First-principles data

LaOF (F-43m, no. 216), (110) face, 10.2 Å thick film by PBE -> conduction band minimum below the vacuum level 1.07 eV
zinc-blende AlP (F-43m, no. 216), (110) face, 5.8 Å thick film by r²SCAN+rVV10 -> conduction band minimum below the vacuum level 5.09 eV